{"formula": "cassiterite (stannic oxide)", "case": "Hg_Sn, charge -2", "xc": "r2SCAN meta-GGA", "remark": "such values missed their lab check, which had only other elements", "Sn 3d core-electron binding energy shift ΔCEBE referenced to defect-free bulk (initial-state model, mean of 2 atoms at a distance of 3.2 Å from the defect centre) [eV]": -1.06, "Sn 3d core-electron binding energy shift ΔCEBE referenced to defect-free bulk (initial-state model, mean of 3 atoms at a distance of 3.7 Å from the defect centre) [eV]": -0.74}